Simulation summary

## LaF$_3$(0001) facet, reaction La* + 3 F* + 3 Hacac(g) → La vacancy + La(acac)3(g) + 3 HF(g) at a top La atom (originally bonded to 9 F), lateral cell area of 1.33 nm²
RPBE//r2SCAN+rVV10 results
remark: r2SCAN+rVV10 missed its lab check on which materials etch
overall reaction energy per removed atom: 3.02 eV

## amorphous HfO$_2$ on an amorphous InGaZnO$_4$ substrate, added F atom (bonded to 1 Zn at 2.00 Å, 1 Ga at 2.13 Å and 1 Hf at 2.30 Å; 0.8 Å into the amorphous InGaZnO4 from the interface) at an O vacancy with added F (charge +1; 0.8 Å into the amorphous InGaZnO4 from the interface) in a stack
HSE06 results
remark: one small model of the interface; includes a wider rearrangement of the stack; atoms move off their sites
ground-state intrinsic atomic orbital charge q$_{IAO}$ of F: -0.60 e

## gaseous Co(EtCp)2, name: bis(ethylcyclopentadienyl)cobalt
ωB97M-V//ωB97X-D3(BJ) results
remark: not checked against measurements
EA_v: 0.23 eV
adiabatic electron affinity: 0.80 eV
vertical detachment energy of the anion: 0.88 eV

## a-SiO$_2$ (4.1 OH/nm²), tris(dimethylamino)silane adsorbed on a full inhibitor layer of (dimethylamino)trimethylsilane (bound by SiMe3(NMe2) + H* → SiC3H9* + C2H7N; 2.8 per nm²), supercell area 1.45 nm², p$_{gas}$ = 10 Pa
transition-state theory on r2SCAN+rVV10 results
remark: not checked against measurements; one patch of a glass that a learned potential made; the slab has a lower form; with estimated vibrations
log10 of the equilibrium fractional coverage of the molecular (non-dissociated) precursor state at 250 °C, ignoring its reactions: -9.2